formula & symmetry & method & result \\
\hline
PbS (lead sulfide) & No. 221 & r2SCAN & Pb 6s partial density of states at the Fermi level per eV per Pb atom 0.036; Pb 6p partial density of states at the Fermi level per eV per Pb atom 0.071; S 3p partial density of states at the Fermi level per eV per S atom 0.26 \\
KNa$_{2}$ZnF$_{6}$ & No. 14 & HSE06 & calculated smallest valence-to-conduction band separation at the same k-point 1.28 eV \\